a 10 µm thick 2H-GaN layer with a doping concentration of 7 × 10¹⁵ cm⁻³ was studied in PBE electron-phonon scattering with PBE bands corrected to HSE06, in an energy-diffusion equation, where its electron v$_{d}$ at breakdown equals 1.07 10⁷ cm/s.